La4Ni3PtO10 (P-1), under biaxial strain of -1% in the (001) plane | HSE | magnetization M: 0.22 μB per atom
In3GaTeSe3 (R3m), uniaxial strain ε = -2.4% along [11-20] | r²SCAN+D3(BJ) | computed band gap: 0.39 eV
CrAg3Te4 (P-43m) | r²SCAN (remark: doubtful: it includes the strain energy of another functional's geometry) | formation energy from the elements: -0.06 eV per atom
NiSiP2 (P-4m2), under biaxial strain of -1% in the (001) plane | r²SCAN | a-axis length: 3.437 Å | unit-cell parameter c: 5.573 Å | mass density: 3.752 g/cm³ | average nearest-neighbour interatomic distance: 2.200 Å | smallest first-neighbour distance of nickel: 2.188 Å | maximum distance from Ni to its first-shell neighbors: 2.188 Å
ScY2Ga2N5 (Imm2) | GGA-PBEsol (remark: without LO-TO splitting) | highest-frequency Γ mode without LO–TO splitting: 652 cm⁻¹
PtAuBi2 (P-3m1) | MS2 | formation energy from the elements: -0.19 eV per atom
NiCu5Al4 (P3m1) | rev-vdW-DF2 | density of electronic states g(E) within roughly 0.2 eV on either side of the Fermi level: 0.482 states/eV per atom | maximum local spin moment: 0.007 μ_B
MgErNi4 (F-43m) | PBEsol+SOC | computed band gap: 0.00 eV